Simulation summary

At the PBEsol level, 1 µm of InP, doped to 1e15 cm⁻³ shows a ΔEf relative to the binaries of 0.0 meV atom⁻¹.
According to PBEsol, a doped Ga2AsP layer (d = 1.1 µm, N = 1·10¹⁵ cm⁻³) has a ΔEf relative to the binaries of 8.4 meV atom⁻¹.
At the PBEsol level, a 2H-GaN layer (10 µm, 1e16 cm⁻³ doping) shows a ΔEf relative to the binaries of 0.0 meV atom⁻¹.
According to PBEsol, a 20-micron 4H-BP layer with 2E15/cm³ doping has a ΔEf relative to the binaries of 2.0 meV atom⁻¹.